DFT (PBEsol) gives AuMo (No. 59) a heat of formation of 0.2 eV per atom. vdW-DF-cx gives BaSb2Bi (No. 12) (remark: doubtful: it includes the strain energy of another functional's geometry) a heat of formation of -0.5 eV per atom. DFT (r2SCAN) predicts that PtRu2W (No. 123) has a heat of formation of -0.2 eV per atom. DFT (PBEsol) gives Si6MoWCo4 (No. 139) a heat of formation of -0.3 eV per atom. DFT (r2SCAN) gives TiNiSi (C2/m) a heat of formation of -0.7 eV per atom. DFT (PBEsol) predicts that GaCuPtMg (No. 216) has a heat of formation of -0.5 eV per atom. hybrid DFT (HSE06) gives AlGa2B2N5 (No. 160) a heat of formation of -0.7 eV per atom. DFT (PBEsol) predicts that Ga2S2Se (No. 9) has a heat of formation of -0.6 eV per atom. hybrid DFT (HSE06) predicts that LiCaAs (No. 139) has a heat of formation of -1.0 eV per atom. optB88-vdW gives AlSr3O (No. 221) a heat of formation of -1.3 eV per atom. RPA@r2SCAN predicts that HfAl2Si (I-4m2) has a heat of formation of -0.3 eV per atom. hybrid DFT (HSE06) predicts that CsRb2Cl3 (P-3m1) has a heat of formation of -2.1 eV per atom. RPA@PBEsol predicts that Fe2SnSi3 (I4mm) (remark: doubtful: it includes the strain energy of another functional's geometry) has a heat of formation of -0.1 eV per atom. PET-OMAD-S (machine-learned potential) predicts that InSc2YN (No. 123) has a heat of formation of -1.2 eV per atom. hybrid DFT (HSE06) gives ZnPtAuHf (No. 216) a heat of formation of -0.7 eV per atom. SCAN+rVV10 gives HgBa2O3 (No. 166) a heat of formation of -2.2 eV per atom. DFT (r2SCAN) predicts that CaB2ZrS3O3 (P1) has a heat of formation of -2.2 eV per atom. DFT (r2SCAN) gives SnCdSTe (No. 25) a heat of formation of -0.4 eV per atom. DFT (r2SCAN) gives TiZrBa2N4 (No. 82) a heat of formation of -1.5 eV per atom. WC predicts that OsNaCsO4 (No. 82) has a heat of formation of -1.5 eV per atom. r2SCAN+D3(BJ) gives Sn3SeS5 (No. 146) a heat of formation of -0.6 eV per atom. DFT (PBEsol) gives GeSnO3 (No. 167) a heat of formation of -1.3 eV per atom. DFT (r2SCAN) gives Ru3Ta (No. 139) a heat of formation of -0.1 eV per atom. rMS-RPBEl predicts that ZnLuMg (No. 189) has a heat of formation of -0.2 eV per atom.